First-principles data

Within r²SCAN, NaLi6Ni2N3 in P-3m1 is found to have an atomic volume of 11.6 Å3/atom. PbCu2O4 in I41/a was studied in r²SCAN, where its net spin moment equals 0.00 Bohr magnetons per atom. Within r²SCAN, Ag2Zn3O4 in Pna21 is found to have a theoretical VBM–CBM gap of 0.29 eV. MgCr2As2 in P42/nmc was studied in r2SCAN+rVV10, where its shear modulus G equals 9 GPa and its Young's modulus E equals 25 GPa. Within r2SCAN+U, V3AsO8 in P-421m is found to have an enthalpy of formation of -2.20 eV/atom. Mo3CrC3 in Pca21 was studied in r²SCAN, where its atomic volume equals 10.7 Å3/atom. Within r²SCAN, Mg2Zn2SiN4 in I-42m is found to have a ρ of 4.30 g/cm³, an energy above the lowest-energy combination of other phases of 201 meV atom⁻¹ and an atomisation energy per atom of 3.96 eV/atom. Within r2SCAN+rVV10, Bi4O5S in C2/m is found to have a net spin moment of 0.00 Bohr magnetons per atom. ZrNbMoS5 in Cm was studied in r2SCAN+rVV10, where its atomic volume equals 18.7 Å3/atom. Within HSE, Al2VO4 in P4122 is found to have a theoretical smallest direct gap of 3.17 eV, a ρ of 4.22 g/cm³ and an energy above the lowest-energy combination of other phases of 3 meV atom⁻¹. Within r²SCAN, BaCo2O3 in I41/amd is found to have an enthalpy of formation of -1.66 eV/atom. Within r2SCAN+rVV10, Cu2RuTe3 in Pmn21 (no spin) is found to have a ρ of 8.26 g/cm³, an atomisation energy per atom of 3.92 eV/atom and an electronic density of states at the Fermi level N(EF) of 0.066 per eV per atom. Within r²SCAN, SrW5Ge3 in Cmcm is found to have a theoretical VBM–CBM gap of 0.00 eV. Within r2SCAN+rVV10, CuHfSnO5 in P212121 is found to have a ρ of 7.63 g/cm³, an energy above the lowest-energy combination of other phases of 159 meV atom⁻¹ and an atomisation energy per atom of 5.79 eV/atom. PdPS in Pbcn was studied in r2SCAN+rVV10, where its atomic volume equals 18.1 Å3/atom. Mn5Pt2S12 in I41/amd was studied in r²SCAN, where its compression modulus equals 57 GPa. Within r2SCAN+U+rVV10, Y2BiNiO6 in P21/c is found to have a ρ of 7.08 g/cm³ and an energy above the lowest-energy combination of other phases of 30 meV atom⁻¹. YPt6In2 in R3m was studied in r²SCAN, where its enthalpy of formation equals -0.63 eV/atom. Nb3Mn3ZnSi2(121) in Pnma was studied in r²SCAN, where its work function Φ equals 4.35 eV. BaMgSn2Se6 in P21/c was studied in r²SCAN, where its enthalpy of formation equals -1.00 eV/atom. CaF2 in P63/m was studied in r²SCAN, where its net spin moment equals 0.00 Bohr magnetons per atom. Within r²SCAN, TiAu4 in I4/m is found to have a net spin moment of 0.00 Bohr magnetons per atom. Within r2SCAN+U+rVV10, InCrBr7 in P-1 (remark: the magnetic order is undecided) is found to have a maximum local magnetic moment of 2.91 Bohr magnetons, a magnetisation μ0M of 0.00 T and a magnetic energy difference ΔE = E_other − EFM (lowest-energy other order) of -1 meV per magnetic atom. Within r²SCAN, Zn2ZrO4 in Pca21 is found to have an enthalpy of formation of -2.50 eV/atom.